First-principles data

AbC BaC-stacked HfSSe on HfS$_2$, with HfSSe ordered Se-Hf-S from the bottom, stacking written from the bottom layer up, anion sites capitalized, lattice mismatch fully accommodated by strain
functional: rev-vdW-DF2
remark: not checked against measurements; sensitive to the choice of valence shells
total energy minus that of the AbC AcB-stacked structure: 3.28 meV per unit cell
interlayer gap Δz between the interfacial atomic planes: 3.078 Å

antiparallel bilayer of CdI2-type ZnBr2 on SnSe2 in AbC CbA stacking, stacking written from the bottom layer up, anion sites capitalized, lattice mismatch fully accommodated by strain
functional: rev-vdW-DF2
remark: not checked against measurements; sensitive to the choice of valence shells
total energy minus that of the AbC AcB-stacked structure: 65.17 meV per unit cell
interlayer gap Δz between the interfacial atomic planes: 3.826 Å

bilayer of BiTeCl (Cl-Bi-Te from the bottom) on BiTeCl (Te-Bi-Cl from the bottom) in AbC CbA stacking, stacking listed bottom to top, anions in uppercase
functional: DFT-LDA
remark: not checked against measurements
total energy minus that of the AbC AcB-stacked structure: 73.57 meV per unit cell
interlayer gap Δz between the interfacial atomic planes: 3.462 Å

a bilayer of ZrSSe (Se-Zr-S from the bottom) on ZrS2 with its upper layer shifted 5/12 of the cell's long diagonal from AbC CbA stacking, sites lettered from the bottom, anions in capitals, strained to a common lattice, AbC AcB is at 1/3
functional: r2SCAN+rVV10
remark: not checked against measurements
total energy minus that of the AbC AcB-stacked structure: 7.22 meV per unit cell
interlayer gap Δz between the interfacial atomic planes: 3.168 Å
electrostatic potential offset between vacuum plateaus (top minus bottom): 86.5 mV

an antiparallel bilayer of MgCl2 on PtSe2 in AbC CbA stacking, sites lettered from the bottom, anions in capitals, strained to a common lattice
functional: HSE06-D3(BJ) on r2SCAN+rVV10 geometries
remark: not checked against measurements; sensitive to the layer spacing, which this method didn't relax
total energy minus that of the AbC AcB-stacked structure: 84.80 meV per unit cell

monolayer ZrSSe on monolayer HfSe$_2$, S-Zr-Se from the bottom, in AbC CbA stacking, stacking written from the bottom layer up, anion sites capitalized, lattice mismatch fully accommodated by strain
functional: HSE06-D3(BJ) on r2SCAN+rVV10 geometries
remark: not checked against measurements; sensitive to the layer spacing, which this method didn't relax
total energy minus that of the AbC AcB-stacked structure: 106.22 meV per unit cell

monolayer PtSSe on monolayer PtS$_2$, S-Pt-Se from the bottom, in AbC CbA stacking, stacking written from the bottom layer up, anion sites capitalized, lattice mismatch fully accommodated by strain
functional: DFT-LDA
remark: not checked against measurements
total energy minus that of the AbC AcB-stacked structure: 126.40 meV per unit cell
interlayer gap Δz between the interfacial atomic planes: 3.620 Å
electrostatic potential offset between vacuum plateaus (top minus bottom): 666.7 mV

bilayer of BiTeI (Te-Bi-I from the bottom) midway between AbC AcB and AbC BaC stacking, stacking listed bottom to top, anions in uppercase
functional: rev-vdW-DF2
remark: not checked against measurements; sensitive to the choice of valence shells
total energy minus that of the AbC AcB-stacked structure: 19.78 meV per unit cell
interlayer gap Δz between the interfacial atomic planes: 3.355 Å

AbC BaC-stacked SnSSe on HfSe$_2$, with SnSSe ordered Se-Sn-S from the bottom, stacking written from the bottom layer up, anion sites capitalized, lattice mismatch fully accommodated by strain
functional: r2SCAN+rVV10
remark: not checked against measurements
total energy minus that of the AbC AcB-stacked structure: 11.68 meV per unit cell
interlayer gap Δz between the interfacial atomic planes: 3.237 Å
electrostatic potential offset between vacuum plateaus (top minus bottom): -348.8 mV
interlayer shear mode frequency in the rigid-layer approximation: 11.8 cm-1
out-of-plane rigid-layer mode frequency: 27.6 cm-1
areal density of electrons transferred from the bottom to the top layer: 1.59 ×10¹² cm⁻²

AbC BaC-stacked HfSSe on SnS$_2$, with HfSSe ordered S-Hf-Se from the bottom, stacking written from the bottom layer up, anion sites capitalized, lattice mismatch fully accommodated by strain
functional: DFT-LDA
remark: not checked against measurements
total energy minus that of the AbC AcB-stacked structure: -19.93 meV per unit cell
interlayer gap Δz between the interfacial atomic planes: 2.810 Å
electrostatic potential offset between vacuum plateaus (top minus bottom): -34.1 mV
interlayer shear mode frequency in the rigid-layer approximation: 18.4 cm-1
out-of-plane rigid-layer mode frequency: 34.7 cm-1

AbC CbA-derived HfSSe/HfSe$_2$ bilayer with the upper HfSSe layer translated by 7/12 of the long diagonal, Se-Hf-S from the bottom, sites lettered from the bottom, anions upper-case, strained to a shared lattice, AbC AcB at 1/3
functional: r2SCAN+rVV10
remark: not checked against measurements
total energy minus that of the AbC AcB-stacked structure: 8.63 meV per unit cell
interlayer gap Δz between the interfacial atomic planes: 3.255 Å
electrostatic potential offset between vacuum plateaus (top minus bottom): 23.6 mV

bilayer of SnSSe (Se-Sn-S from the bottom) on SnSSe (S-Sn-Se from the bottom) in AbC CbA stacking, stacking listed bottom to top, anions in uppercase
functional: r2SCAN+rVV10
remark: not checked against measurements
total energy minus that of the AbC AcB-stacked structure: 78.18 meV per unit cell
interlayer gap Δz between the interfacial atomic planes: 3.907 Å

monolayer SnSSe on monolayer SnS$_2$, Se-Sn-S from the bottom, in AbC CbA stacking, stacking written from the bottom layer up, anion sites capitalized, lattice mismatch fully accommodated by strain
functional: r2SCAN+rVV10
remark: not checked against measurements
total energy minus that of the AbC AcB-stacked structure: 75.31 meV per unit cell
interlayer gap Δz between the interfacial atomic planes: 3.846 Å
electrostatic potential offset between vacuum plateaus (top minus bottom): -324.0 mV

a bilayer of ZrSSe (Se-Zr-S from the bottom) on ZrSSe (S-Zr-Se from the bottom) in AbC CbA stacking, sites lettered from the bottom, anions in capitals
functional: optB86b-vdW
remark: not checked against measurements; sensitive to the choice of valence shells
total energy minus that of the AbC AcB-stacked structure: 72.07 meV per unit cell
interlayer gap Δz between the interfacial atomic planes: 3.607 Å

antiparallel bilayer of CdI2-type ZnCl2 on HfS2 with its upper layer shifted 5/6 of the cell's long diagonal from AbC CbA stacking, sites lettered from the bottom, anions upper-case, strained to a shared lattice, AbC AcB at 1/3
functional: r2SCAN+rVV10
remark: not checked against measurements
total energy minus that of the AbC AcB-stacked structure: 38.11 meV per unit cell
interlayer gap Δz between the interfacial atomic planes: 3.412 Å
electrostatic potential offset between vacuum plateaus (top minus bottom): 77.1 mV